Simulation summary

Calculations on AuKH₃ [I4/mmm, no. 139] with MN15-L (remark: doubtful) yield a me* of 0.33 m₀.
Calculations on Mg₅S₃SeTe [Imm2, no. 44] with HSE06 yield a me* of 0.27 m₀.
Calculations on SnCo₃CaGe [P6̄m2, no. 187] with r2SCAN yield an elastic stiffness coefficient c33 of 267.0 GPa, an elastic stiffness coefficient c44 of 85.43 GPa, a VRH Poisson's ratio of 0.260, a polycrystalline longitudinal elastic wave velocity vl of 5.515 km s⁻¹, a polycrystalline shear wave velocity of 3.140 km s⁻¹ and an elastic Debye temperature θD of 412.4 K.
Calculations on In₄Ba₃O₉ [R3̄, no. 148] with r2SCAN yield a lattice parameter a of 5.913 Å, a lattice constant c of 24.46 Å, a calculated density of 6.829 g/cc and a mean distance to the closest neighbouring atom of 2.265 Å.